Calculated properties

Formula & Symmetry & Method & Result \\
\hline
K$_{2}$Ag$_{2}$ZrTe$_{4}$ & C222, #21 & HSE06 & energy of formation -0.90 eV/atom \\
ordered Cs$_{0.5}$K$_{0.5}$ZnAs & P$\bar{3}$m1, #164 & PET-MAD-S 1.6 (machine-learned potential) & shear modulus (Hill average) 24.83 GPa; Young's modulus (Hill average) 60.27 GPa; elastic constant C11 96.50 GPa; elastic constant C12 25.86 GPa; elastic constant C13 10.51 GPa; elastic constant C33 50.25 GPa \\